Within GW (G₀W₀@r2SCAN), 4H-ZnS (P63mc) is found to have an onset of strong absorption (10 per μm) of 4.829 eV, a reflectance at 589 nm of 16.01 %, a refractive index at 589 nm of 2.334, an extinction coefficient at 589 nm of 0.000, a refractive index at 193 nm of 3.128 and an extinction coefficient at 193 nm of 1.212. In experiments on ZnS (β, cubic, F-43m), the refractive index is 2.368 (single crystal, at 589 nm). monoclinic Ga2SeSTe (Cc) (+4.5% [010]/[001] shear strain) was studied in HSE06, where its onset of strong absorption (10 per μm) equals 3.215 eV, its reflectance at 589 nm equals 20.95 %, its refractive index at 589 nm equals 2.688, its extinction coefficient at 589 nm equals 0.000, its refractive index at 193 nm equals 2.364 and its extinction coefficient at 193 nm equals 2.085. Within HSE06, rhombohedral CaZnCdTeO6 (R3) is found to have an onset of strong absorption (10 per μm) of 5.096 eV, a reflectance at 589 nm of 9.052 %, a refractive index at 589 nm of 1.861, an extinction coefficient at 589 nm of 0.000, a refractive index at 193 nm of 2.070 and an extinction coefficient at 193 nm of 0.379. tetragonal Ac2HfN2Se2 (I4/mmm) was studied in HSE06, where its onset of strong absorption (10 per μm) equals 3.467 eV, its reflectance at 589 nm equals 23.71 %, its refractive index at 589 nm equals 2.898, its extinction coefficient at 589 nm equals 0.013, its refractive index at 193 nm equals 2.800 and its extinction coefficient at 193 nm equals 1.806. Within r2SCAN, orthorhombic MgCd3Se2Te2 (Cmm2) is found to have an onset of strong absorption (10 per μm) of 2.804 eV, a refractive index at 589 nm of 2.625 and an extinction coefficient at 193 nm of 1.796. orthorhombic CdPb3SSe3 (Amm2) (atomic ordering with Amm2 symmetry) was studied in r2SCAN, where its onset of strong absorption (10 per μm) equals 1.886 eV, its reflectance at 589 nm equals 45.59 %, its refractive index at 589 nm equals 4.911 and its extinction coefficient at 193 nm equals 1.428. Within r2SCAN, trigonal CsAlSe2O8 (P-3m1) (external pressure of 8 GPa) is found to have an onset of strong absorption (10 per μm) of 5.645 eV, a reflectance at 589 nm of 7.301 %, a refractive index at 589 nm of 1.740, an extinction coefficient at 589 nm of 0.000, a refractive index at 193 nm of 2.024 and an extinction coefficient at 193 nm of 0.343. Within PBEsol, tetragonal Sr2Ca2Bi2Se (I4/mmm) (external pressure of 1 GPa) is found to have an onset of strong absorption (10 per μm) of 1.265 eV, a reflectance at 589 nm of 43.22 %, a refractive index at 589 nm of 3.977, an extinction coefficient at 589 nm of 1.802, a refractive index at 193 nm of 0.929 and an extinction coefficient at 193 nm of 1.346. Within PBEsol, monoclinic In3GaAl2As6 (Cm) (under biaxial strain of -1.2% in the (001) plane) is found to have an onset of strong absorption (10 per μm) of 1.776 eV, a reflectance at 589 nm of 41.90 %, a refractive index at 589 nm of 4.338, an extinction coefficient at 589 nm of 1.171, a refractive index at 193 nm of 1.020 and an extinction coefficient at 193 nm of 2.456. O (R-3m) (at 1.5 GPa) was studied in LC-ωPBE, where its onset of strong absorption (10 per μm) equals 14.49 eV, its reflectance at 589 nm equals 1.653 %, its refractive index at 589 nm equals 1.295, its extinction coefficient at 589 nm equals 0.000, its refractive index at 193 nm equals 1.321 and its extinction coefficient at 193 nm equals 0.000. As measured, O2 (solid) at ambient pressure has a refractive index of 1.25 (4 K). Within r2SCAN, cubic silver orthophosphate (Ag3PO4) (P-43n) (under biaxial strain of +0.75% in the (001) plane) is found to have an onset of strong absorption (10 per μm) of 4.117 eV, a reflectance at 589 nm of 12.56 %, a refractive index at 589 nm of 2.096, an extinction coefficient at 589 nm of 0.058, a refractive index at 193 nm of 2.016 and an extinction coefficient at 193 nm of 0.957. In the lab, unstrained Ag3PO4 (cubic H2_1, P-43n) shows a refractive index of 1.975 (at 589 nm). monoclinic InSbP2O8 (C2/m) was studied in r2SCAN, where its onset of strong absorption (10 per μm) equals 4.703 eV, its reflectance at 589 nm equals 9.143 %, its refractive index at 589 nm equals 1.867, its extinction coefficient at 589 nm equals 0.000, its refractive index at 193 nm equals 1.834 and its extinction coefficient at 193 nm equals 0.697. trigonal magnesium hexafluorogermanate (MgGeF6) (P-31c) (fixed MgTiF6 cell) was studied in MN12-SX, where its onset of strong absorption (10 per μm) equals 9.018 eV, its reflectance at 589 nm equals 2.374 %, its refractive index at 589 nm equals 1.364, its extinction coefficient at 589 nm equals 0.000, its refractive index at 193 nm equals 1.426 and its extinction coefficient at 193 nm equals 0.000. trigonal SrPbZn2O2S2 (P3m1) (uniaxial [11-20] strain of +2.4%) was studied in DD-r2SCANH, where its onset of strong absorption (10 per μm) equals 4.409 eV, its reflectance at 589 nm equals 15.94 %, its refractive index at 589 nm equals 2.329, its extinction coefficient at 589 nm equals 0.000, its refractive index at 193 nm equals 2.660 and its extinction coefficient at 193 nm equals 1.120. tetragonal Cs3TlF6 (I4/mmm) was studied in HSE06, where its onset of strong absorption (10 per μm) equals 6.471 eV, its reflectance at 589 nm equals 4.010 %, its refractive index at 589 nm equals 1.501, its extinction coefficient at 589 nm equals 0.000, its refractive index at 193 nm equals 1.749 and its extinction coefficient at 193 nm equals 0.141. Within vdW-DF2, AgBGeS4 (I-4) is found to have an onset of strong absorption (10 per μm) of 1.718 eV, a reflectance at 589 nm of 33.58 %, a refractive index at 589 nm of 3.216, an extinction coefficient at 589 nm of 1.263, a refractive index at 193 nm of 2.054 and an extinction coefficient at 193 nm of 1.655.